crystal & symmetry & functional & remark & ΔH$_{f}$ [eV per atom] \\
\hline
CSi5 & Amm2 & GGA-PBE & - & 0.3 \\
Hg2Zn2SeSTe2 & Pm & PET-MAD-S 1.6 (machine-learned potential) & - & -0.4 \\
VMo3Co4Si4 & P-43m & GGA-PBE & - & -0.3 \\
ScInO$_{3}$ & Pna2$_{1}$, orthorhombic & SCAN & - & -2.8 \\
HfZr2N2 & P2/m & rSCAN & doubtful: it includes the strain energy of another functional's geometry & -1.7 \\
Nb$_{2}$SC MAX phase & - & GGA-PBEsol & - & -0.9 \\
LaNi$_{2}$Ge$_{2}$ & I4/mmm, tetragonal & PET-OMat-S (machine-learned potential) & - & -0.7 \\
CoNb$_{3}$S$_{6}$ & P6$_{3}$22, hexagonal & GGA-PBEsol & - & -1.1 \\